DFT results

| Formula | Space group | Theory | CIELAB lightness | CIELAB a* | CIELAB b* | CIELAB chroma |
|---|---|---|---|---|---|---|
| InZn2La3 | Cmmm | r2SCAN | 82 | -3 | 1 | 3 |